{"compound": "zinc-blende CdTe", "space_group": "F-43m", "system": "at 6 GPa", "method": "DFT-PBEsol", "bulk modulus [GPa]": 68, "lab value": "CdTe (zincblende, F-43m) at ambient pressure: bulk modulus 42.4 GPa"}
{"compound": "TaHfC2", "space_group": "P4/nmm, No. 129", "method": "DFT-PBEsol", "bulk modulus [GPa]": 295}